DFT results

We ran HSE06 on ZrTiSi2O8 (space group P-4m2, #115) (remark: doubtful: it includes the strain energy of another functional's geometry) and found that its alloy formation enthalpy from the F-43m parent compounds TiSiO4 and ZrSiO4 is 5.038 meV/atom.